Computed values

| formula | symmetry | functional | result |
|---|---|---|---|
| Ca2GaTcO6 | P21/c, no. 14 | DFT-r2SCAN | electric field gradient V_zz at Ca -2.10 ×10²¹ V/m²; asymmetry parameter η of the Ca EFG tensor 0.51; magnitude of C_Q(Ca) 2.07 MHz; highest Ca NQR frequency 0.432 MHz; electric field gradient V_zz at Ga 1.63 ×10²¹ V/m²; asymmetry parameter η of the Ga EFG tensor 0.98 |
| Au6Ga2Al | C2/m | DFT-r2SCAN | small-sphere absorption in water over the 400–700 nm range 15 μm²/μm³; small-sphere absorption in water over the 700–1350 nm range 2.5 μm²/μm³ |